Simulation summary

Within PBEsol, MgO2Zn (space group R3m, no. 160) is found to have a static dielectric constant of 7.7.

BaPbHf2O6 (space group Pmm2) (+2.4% uniaxial strain along [001], other dimensions held) was studied in PBEsol, where its static dielectric constant equals 63.2.